DFT results

Calculations on trigonal ordered Hg₀.₅Zn₀.₅Te (P3m1) with TASK yield a calculated bandgap of 1.01 eV.
Calculations on a 2D slab of GeSb₂Se₂Te₂ (biaxial in-plane strain ε = -1.5%) with TPSS yield a calculated min. direct gap of 0.754 eV.
Calculations on B2 AlCo with rSCAN (remark: doubtful) yield a magnetization M of 0.07 μ_B/atom.
With r2SCAN+D3(BJ), we obtain for rhombohedral AlAsGaSb (R3m) a V/N of 25.5 Å³ per atom.
With DFT (PBEsol), we obtain for a 2D slab of OSn (biaxial in-plane strain ε = +1%) a mean nearest-neighbour distance of 2.237 Å, a vertical height h between the lowest and highest atoms of 2.330 Å, a shortest center-to-vertex distance in the O coordination polyhedron of 2.237 Å and a longest O–neighbour distance in the first coordination sphere of 2.237 Å.
With DFT (PBE), we obtain for β-GaLiO₂ (biaxial ε∥ = -1%, (010) plane) a longest Li–neighbour distance in the first coordination sphere of 2.001 Å and an ε⊥ (normal to the (010) plane) of 0.874 %.
Calculations on orthorhombic AgScSe₂ (P2₁2₁2₁) with HSE06 hybrid DFT yield a calculated bandgap of 1.70 eV.
With MACE-MPA-0 (machine-learned potential), we obtain for cubic Ba₂NbO₆Zr (Fm3̄m) a V/N of 14.9 Å³ per atom.
With PBE+D4, we obtain for trigonal ordered GaP₀.₅As₀.₅ (P3m1) a V/N of 21.3 Å³ per atom.
Calculations on zinc-blende ClCu (sphalerite-type input structure) with RPBE yield an isotropic shear modulus μ (Hill approximation) of 10.60 GPa, an aggregate Young's modulus Y (VRH) of 29.11 GPa, an energy relative to wurtzite of -1.35 meV per atom, a VRH Poisson's ratio of 0.373 and a longitudinal wave velocity of the polycrystalline aggregate of 3.694 km/s. Experimentally, it has a shear modulus of 8.78 GPa (zincblende, Hill average from single-crystal stiffnesses, ultrasonic pulse), a Young's modulus of 24.8 GPa, a Poisson's ratio of 0.396 (zincblende, Hill average from single-crystal stiffnesses, ultrasonic pulse) and a longitudinal speed of sound of 3.512 km/s (zincblende, Hill average from single-crystal stiffnesses, ultrasonic pulse).
With DFT (PBEsol), we obtain for K6S2HCl (C2) a V/N of 37.2 Å³ per atom.
Calculations on Zn4S2SeTe (P3m1) (P3m1 order with 40% unlike pairs) with PET-MAD-S 1.6+D3(BJ) (machine-learned potential) yield a V/N of 22.1 Å³ per atom.
With HSE06@PBE, we obtain for a sheet of Tl2ClI (+1.5% biaxial strain in its plane) (remark: doubtful) a conduction band minimum below the vacuum level of 2.70 eV.
With PBE+D3(BJ), we obtain for zinc-blende CdS a ρ_calc of 4.770 g/cm³, a mean nearest-neighbour distance of 2.537 Å, an a-axis lattice constant of 5.859 Å and a minimum nearest-neighbour distance for Cd of 2.537 Å. Experimentally, it has a density of 4.82 g/cm³ (cubic) and a = 5.82 Å (cubic, X-ray diffraction).
Calculations on a 2D slab of MoSe₂ (+2.4% in-plane uniaxial strain perpendicular to the shortest lattice vector, other dimensions fixed) with DFT (PBEsol) yield an electron band mass of 0.50 m_e.
Calculations on Co2ZnNb2O8 (C2/c) with PBE+U yield a magnetization M of 0.00 μ_B/atom.
With DFT (PBE), we obtain for tetragonal Co₈Mn₄Nd (I4/mmm) a V/N of 12.4 Å³ per atom.
With PBE+U, we obtain for rhombohedral BaCoMn₆O₁₂ (R3̄) a V/N of 10.8 Å³ per atom.
With DFT (PBE), we obtain for monoclinic AsLaO₃ (P2₁/m) a min. optical phonon freq. at Γ (imag. as negative) of 21.56 1/cm.
With r2SCAN meta-GGA, we obtain for orthorhombic GeO₈Si₂Sn (Imm2) (ε_[010] = +0.5%, uniaxial) an a-axis lattice constant of 6.149 Å, a cell parameter along the b axis of 6.339 Å, a lattice constant c of 5.732 Å, a ρ_calc of 5.581 g/cm³, a mean nearest-neighbour distance of 1.802 Å and a shortest center-to-vertex distance in the Ge coordination polyhedron of 1.876 Å.
Calculations on triclinic Ca₄Cr₃MoO₁₂ (P1) with PBE+U yield an a-axis lattice constant of 6.663 Å, a cell parameter along the b axis of 6.680 Å and a lattice constant c of 6.687 Å.
With DFT (PBEsol), we obtain for orthorhombic CSiZr₄ (Imma) (biaxial ε∥ = +1.6%, (001) plane) a V/N of 19.8 Å³ per atom.
Calculations on cubic SrTiO3 (Pm-3m) with HSE06 hybrid DFT yield a calculated bandgap of 3.32 eV. Measurements on it find a band gap of 3.2 eV (298 K).
Calculations on orthorhombic InN₅Y₄ (Immm) (with the lattice vectors of Sc₄InN₅) with DFT (PBEsol) (remark: doubtful: the gap is so narrow that the bands may be inverted) yield an orientationally averaged effective hole mass (harmonic average) of 0.471 m_e.